First-principles data

solid Lu(hmds)(C5Me5)2, molecular crystal, space group P-3, 6 formula units per primitive cell, hypothetical packing copied from the La analogue by PBE0-D4//rev-vdW-DF2 (remark: the same calculation in rev-vdW-DF2 missed its lab check on differences between like compounds) → static-lattice sublimation energy 118.6 kJ mol⁻¹, sublimation enthalpy at 298 K from the static energy with a −2RT correction 113.6 kJ mol⁻¹, D4 contribution to ΔE$_{sub}$ (static) 146.4 kJ mol⁻¹
CdI$_2$ sublimation as Cd$_2$I$_4$ vapor (2 formula units per gas molecule), layered structure, space group P3m1, 13 formula units per primitive cell by PBE0-D4//rev-vdW-DF2 (remark: the same calculation in rev-vdW-DF2 missed its lab check on differences between like compounds) → static-lattice sublimation energy 236.9 kJ mol⁻¹, sublimation enthalpy at 298 K from the static energy with a −2RT correction 232.0 kJ mol⁻¹
sublimation 1/3 Al3(CH2SiMe3)6H3(s) → AlC8H23Si2(g) (CH2SiMe3 has SMILES C[Si](C)(C)[CH2-]), molecular crystal, space group P21/c, 4 formula units per primitive cell, an ordered model of a disordered crystal by PBE0-D4//rev-vdW-DF2 (remark: the same calculation in rev-vdW-DF2 missed its lab check on differences between like compounds) → static-lattice sublimation energy 147.3 kJ mol⁻¹, sublimation enthalpy at 298 K from the static energy with a −2RT correction 142.4 kJ mol⁻¹
solid Os(C10H22N2)O2 (C10H22N2 has SMILES CC(C)(C)[N-]CC[N-]C(C)(C)C), molecular crystal, space group Pbcn, 4 formula units per primitive cell by r2SCAN-D4//rev-vdW-DF2 (remark: the same calculation in rev-vdW-DF2 missed its lab check on differences between like compounds) → static-lattice sublimation energy 110.8 kJ mol⁻¹, heat of sublimation at 298 K 106.0 kJ mol⁻¹, D4 contribution to ΔE$_{sub}$ (static) 63.4 kJ mol⁻¹
solid C9H19BN2 (SMILES [BH3-]c1n(C(C)C)cc[n+]1C(C)C), molecular crystal, space group P21/c, 4 formula units per primitive cell by r2SCAN-D4//rev-vdW-DF2 (remark: the same calculation in rev-vdW-DF2 missed its lab check on differences between like compounds) → static-lattice sublimation energy 106.1 kJ mol⁻¹, heat of sublimation at 298 K 99.7 kJ mol⁻¹, D4 contribution to ΔE$_{sub}$ (static) 49.0 kJ mol⁻¹
BiF$_5$ sublimation as Bi$_2$F$_{10}$ vapor (2 formula units per gas molecule), chain structure, space group I4/m, 1 formula unit per primitive cell by PBE0-D4//rev-vdW-DF2 (remark: the same calculation in rev-vdW-DF2 missed its lab check on differences between like compounds; the crystal's bond lengths may be wrong, to judge by measurements) → static-lattice sublimation energy 111.4 kJ mol⁻¹, heat of sublimation at 298 K 106.8 kJ mol⁻¹
solid Lu(hmds)(C10H9)2 (C10H9 has SMILES Cc1cc2cccc[c-]2c1), molecular crystal, space group P21/c, 4 formula units per primitive cell, hypothetical packing copied from the Gd analogue by PBE0-D4//rev-vdW-DF2 (remark: the same calculation in rev-vdW-DF2 missed its lab check on differences between like compounds) → static-lattice sublimation energy 127.8 kJ mol⁻¹, sublimation enthalpy at 298 K from the static energy with a −2RT correction 122.8 kJ mol⁻¹, D4 contribution to ΔE$_{sub}$ (static) 153.2 kJ mol⁻¹
solid Mg(C5Me5)(C2H12B2N)(thf) (C2H12B2N has SMILES [BH3-][N+]([BH3-])(C)C), molecular crystal, space group P21/c, 4 formula units per primitive cell by r2SCAN-D4//rev-vdW-DF2 (remark: the same calculation in rev-vdW-DF2 missed its lab check on differences between like compounds) → static-lattice sublimation energy 119.0 kJ mol⁻¹, heat of sublimation at 298 K 114.3 kJ mol⁻¹, D4 contribution to ΔE$_{sub}$ (static) 74.2 kJ mol⁻¹
sublimation 1/2 Y2(C2H12B2N)6(s) → YB6C6H36N3(g) (C2H12B2N has SMILES [BH3-][N+]([BH3-])(C)C), molecular crystal, space group Pna21, 4 formula units per primitive cell by rev-vdW-DF2 (remark: this method missed its lab check on differences between like compounds; this functional's sublimation energies depend on the pseudopotentials) → static-lattice sublimation energy 122.9 kJ mol⁻¹, sublimation enthalpy at 298 K from the static energy with a −2RT correction 118.0 kJ mol⁻¹
the sublimation 1/2 Hf2(C7H17N2O)2(OiPr)6(s) → HfC16H38N2O4(g) (C7H17N2O has SMILES CN(C)CC([O-])CN(C)C), molecular crystal, space group C2/c, 4 formula units per primitive cell, hypothetical packing copied from the Zr analogue, an ordered model of a disordered crystal by r2SCAN-D4//rev-vdW-DF2 (remark: the same calculation in rev-vdW-DF2 missed its lab check on differences between like compounds) → static-lattice sublimation energy 165.7 kJ mol⁻¹, sublimation enthalpy at 298 K from the static energy with a −2RT correction 160.7 kJ mol⁻¹
solid Ti(iPr-amd)2Cl2, molecular crystal, space group P21/c, 8 formula units per primitive cell, hypothetical packing copied from the Zr analogue by rev-vdW-DF2 (remark: this method missed its lab check on differences between like compounds; the crystal wasn't fully relaxed; this functional's sublimation energies depend on the pseudopotentials) → static-lattice sublimation energy 137.0 kJ mol⁻¹, sublimation enthalpy at 298 K from the static energy with a −2RT correction 132.1 kJ mol⁻¹, energy required to separate the crystal into isolated molecules frozen at their crystal geometry 153.5 kJ mol⁻¹, negative of the intramolecular strain energy in the crystal -16.4 kJ mol⁻¹
solid W(C8H10O2)(CO)3 (C8H10O2 has SMILES COc1cccc(OC)c1), molecular crystal, space group Pnma, 8 formula units per primitive cell, hypothetical packing copied from the Cr analogue by rev-vdW-DF2 (remark: this method missed its lab check on differences between like compounds; this functional's sublimation energies depend on the pseudopotentials) → static-lattice sublimation energy 132.8 kJ mol⁻¹, sublimation enthalpy at 298 K from the static energy with a −2RT correction 127.9 kJ mol⁻¹, energy required to separate the crystal into isolated molecules frozen at their crystal geometry 137.5 kJ mol⁻¹, negative of the intramolecular strain energy in the crystal -4.6 kJ mol⁻¹
solid Ru(C8H10)(acac)2 (C8H10 has SMILES C1=CC2C=CC1CC2), molecular crystal, space group P21, 8 formula units per primitive cell by r2SCAN-D4//rev-vdW-DF2 (remark: the same calculation in rev-vdW-DF2 missed its lab check on differences between like compounds) → static-lattice sublimation energy 115.5 kJ mol⁻¹, sublimation enthalpy at 298 K from the static energy with a −2RT correction 110.6 kJ mol⁻¹, D4 contribution to ΔE$_{sub}$ (static) 80.3 kJ mol⁻¹
solid SbBr3, molecular crystal, space group Pnma, 4 formula units per primitive cell by r2SCAN-D4//rev-vdW-DF2 (remark: the same calculation in rev-vdW-DF2 missed its lab check on differences between like compounds) → static-lattice sublimation energy 72.0 kJ mol⁻¹, heat of sublimation at 298 K 67.2 kJ mol⁻¹, D4 contribution to ΔE$_{sub}$ (static) 36.3 kJ mol⁻¹
solid Zn(C8H14NO)2 (C8H14NO has SMILES CC([O-])=CC(C)=NC(C)C), molecular crystal, space group Iba2, 4 formula units per primitive cell by r2SCAN-D4//rev-vdW-DF2 (remark: the same calculation in rev-vdW-DF2 missed its lab check on differences between like compounds) → static-lattice sublimation energy 128.7 kJ mol⁻¹, heat of sublimation at 298 K 123.7 kJ mol⁻¹, D4 contribution to ΔE$_{sub}$ (static) 78.0 kJ mol⁻¹
solid Hf(C15H39N4Si3)(NHtBu) (C15H39N4Si3 has SMILES C[Si](C)(C)[N-]CCN(CC[N-][Si](C)(C)C)CC[N-][Si](C)(C)C), molecular crystal, space group Cc, 2 formula units per primitive cell, hypothetical packing copied from the Zr analogue, an ordered model of a disordered crystal by PBE0-D4//rev-vdW-DF2 (remark: the same calculation in rev-vdW-DF2 missed its lab check on differences between like compounds) → static-lattice sublimation energy 116.1 kJ mol⁻¹, heat of sublimation at 298 K 113.6 kJ mol⁻¹, D4 contribution to ΔE$_{sub}$ (static) 141.1 kJ mol⁻¹
solid Gd(bipy)(C6H9O2)3 (C6H9O2 has SMILES CCC(=O)C=C(C)[O-]), molecular crystal, space group P21/c, 4 formula units per primitive cell, hypothetical packing copied from the Er analogue by rev-vdW-DF2 (remark: this method missed its lab check on differences between like compounds; this functional's sublimation energies depend on the pseudopotentials) → static-lattice sublimation energy 215.1 kJ mol⁻¹, sublimation enthalpy at 298 K from the static energy with a −2RT correction 210.1 kJ mol⁻¹, energy required to separate the crystal into isolated molecules frozen at their crystal geometry 231.2 kJ mol⁻¹, negative of the intramolecular strain energy in the crystal -16.1 kJ mol⁻¹